Calculated properties

Compound & Symmetry & Functional & Result \\
\hline
Mn$_{4}$Ga$_{11}$ & P$\bar{1}$ & r²SCAN & C45 -3.1 GPa; C46 -0.2 GPa; C56 0.9 GPa \\
Mg$_{5}$Zn$_{4}$Al$_{4}$ & I4/m & r²SCAN & C16 -6.7 GPa \\
Ag$_{4}$Zn$_{2}$Al$_{5}$ & C2/m & r²SCAN & C46 -3.6 GPa \\
Sr$_{2}$Pt$_{2}$Sn & C2/c & r²SCAN & C11 118 GPa; C12 47.7 GPa; C13 56.9 GPa; C22 101 GPa; C23 50.9 GPa; C33 116 GPa \\
HfTi$_{4}$Bi & C2/m & r²SCAN & C11 161 GPa; C12 88.1 GPa; C13 47.8 GPa; C22 148 GPa; C23 87.2 GPa; C33 173 GPa \\
BaSeO3 & P21/m & r²SCAN & C46 5.6 GPa \\
RbCO$_{2}$N$_{4}$ & C2/c & r²SCAN & C44 9.5 GPa; C55 7.8 GPa; C66 6.8 GPa; C15 10.2 GPa; C25 6.4 GPa; C35 2.0 GPa \\
ZrRhP & Pnma & r²SCAN & C11 308 GPa; C12 162 GPa; C13 134 GPa; C22 329 GPa; C23 146 GPa; C33 375 GPa \\
Pd$_{2}$AgAu$_{3}$ & Fddd & r²SCAN & C11 227 GPa; C12 139 GPa; C13 105 GPa; C22 189 GPa; C23 139 GPa; C33 225 GPa \\
Sr9Sn3N2 & P-3m1 & r²SCAN & C11 71.0 GPa; C12 18.9 GPa; C13 14.0 GPa; C33 74.8 GPa; C44 21.0 GPa; C14 -5.6 GPa \\
C$_{26}$H$_{22}$Bi$_{2}$Br$_{6}$S$_{4}$ & P$\bar{1}$ & r²SCAN+rVV10 & C11 30.4 GPa; C12 10.2 GPa; C13 9.2 GPa; C22 15.7 GPa; C23 8.9 GPa; C33 21.1 GPa \\
CaY2Ag2Al7 & R-3m & r²SCAN & C11 161 GPa; C12 37.9 GPa; C13 47.5 GPa; C33 169 GPa; C44 54.9 GPa; C14 -3.4 GPa \\
YNiPt & Imma & r²SCAN & C11 246 GPa; C12 89.0 GPa; C13 130 GPa; C22 273 GPa; C23 110 GPa; C33 220 GPa \\
Cu3VTe2S2 & Cmm2 & r²SCAN & C44 20.4 GPa; C55 19.5 GPa; C66 27.7 GPa \\
Fe$_{2}$CoPt$_{3}$ & Cmmm & r²SCAN & C44 104 GPa; C55 104 GPa; C66 167 GPa \\
YPtGe & Pnma & r²SCAN & C44 77.2 GPa; C55 63.8 GPa; C66 46.4 GPa \\